DFT results

Q: What does r2SCAN shifted to the HSE06 gap give for Na₂Mg₃F₈ in #12?
A: The direct absorption onset at α = 1 μm⁻¹ is 9.20 eV, the computed absorption threshold measured from the band-gap energy is 0.19 eV, the direct absorption onset at α = 10 μm⁻¹ is 9.65 eV, the coefficient of direct absorption for 589 nm light is 0.00 per μm and the ideal solar cell efficiency η (thickness L = 0.5 μm, direct absorption) is 0.0 %.

Q: What does r2SCAN+rVV10 give for RhSCl in #156?
A: The effective hole mass parallel to the ab plane is 1.5 m₀ and the m*h,∥c is 3.0 m₀.

Q: What does r²SCAN give for Ni₅GeSb in #123?
A: The density of states at the Fermi level is 0.48 per eV per atom.

Q: What does r²SCAN give for Ag₈Au₄Ge in #6?
A: The ΔHf is 0.01 eV atom⁻¹.

Task: estimate the r²SCAN result for Ca₂Pd₃CuAs₄ in #115.
Answer: bandwidth of hyperbolic dispersion 0.00 eV and average imaginary part of the interband relative permittivity (800–2500 nm) 39

Q: What does r²SCAN give for Mg2PtO4 in Imma?
A: The hull distance is 11 meV atom⁻¹, the cohesive energy of the solid is 4.92 eV atom⁻¹, the calculated density is 6.60 g/cm³ and the formation energy per atom including spin-orbit coupling is -2.012 eV atom⁻¹.

Task: estimate the r2SCAN shifted to the HSE06 gap + SOC result for BaYbI₄ in #10.
Answer: long-wavelength index of refraction 1.88, high-frequency dielectric constant 3.54, real refractive index (589 nm) 2.01, static electronic birefringence 0.098, birefringence (λ = 589 nm) 0.199 and direct absorption onset at α = 1 μm⁻¹ 2.30 eV

Q: What does r2SCAN+U give for LiMn2Fe2(PO4)4 in Pm?
A: The average QTAIM charge of Li is 0.91 e, the average QTAIM charge of Mn is 1.77 e, the average QTAIM charge of Fe is 2.02 e, the average QTAIM charge of P is 3.87 e and the average QTAIM charge of O is -1.50 e.